DFT results

Task: estimate the r2SCAN meta-GGA result for HfPtMn [I4mm].
Answer: B_0 145 GPa

Q: What does SevenNet-0 (machine-learned potential) give for AuSrSi2 [No. 63] (remark: without LO-TO splitting)?
A: The highest optical phonon frequency at Γ is 346 cm^-1.

Task: estimate the PET-OMat-S (machine-learned potential) result for AuFe2Zr3 [No. 123].
Answer: G_H 37.43 GPa, VRH Young's modulus 102.6 GPa, elastic stiffness coefficient c11 186.0 GPa, elastic stiffness coefficient c12 79.36 GPa, elastic stiffness coefficient c13 116.5 GPa and elastic stiffness coefficient c33 201.2 GPa

Task: estimate the HSE06+D3(BJ) result for GaSb2Se [No. 160] (shear strain of +3.6% between the [0001] and [11-20] directions).
Answer: density of states N(E) averaged over approximately E_F ± 0.2 eV 0.305 states/eV per atom and average band velocity magnitude at E_F 6.627 10⁵ m/s

Task: estimate the WC result for wurtzite HgTe (remark: doubtful: it includes the strain energy of another functional's geometry).
Answer: ΔE (vs. P42/mnm phase) -36.47 meV per atom

Q: What does r2SCAN meta-GGA give for Ni3Pt3Ti2 [No. 47] (remark: doubtful: the average over energy may be far from the value at the Fermi level itself, and can even change the other way)?
A: The density of states N(E) averaged over approximately E_F ± 0.2 eV is 0.296 states/eV per atom.

Q: What does MACE-MPA-0 (machine-learned potential) give for Pb3O2Br2 [C2/m]?
A: The formation energy is -1.11 eV/atom.
Experimentally, Pb3O2Br2 (Pnma) has a formation enthalpy of -738.06 kJ/mol, or -1.0928 eV/atom.

Task: estimate the DFT (PBEsol) result for V2HfN [No. 129] (remark: without LO-TO splitting).
Answer: highest optical phonon frequency at Γ 548 cm^-1